Simulation summary

* SrAlGa4 (space group P6/mmm): r2SCAN meta-GGA direction-averaged Drude plasma frequency 6.920 eV, bare in-plane plasma frequency ωp,ab 7.877 eV, Drude plasma energy ħω_p along the c axis 4.420 eV, (ρλ)_avg over directions 11.50 10⁻¹⁶ Ω m², product of resistivity and electron mean free path in the ab plane 9.383 10⁻¹⁶ Ω m², out-of-plane (c-axis) ρλ product 20.92 10⁻¹⁶ Ω m²
* ScZr₃ (space group Pmm2, #25), in the YZr₃ lattice: r2SCAN meta-GGA direction-averaged Drude plasma frequency 2.878 eV, (ρλ)_avg over directions 20.94 10⁻¹⁶ Ω m²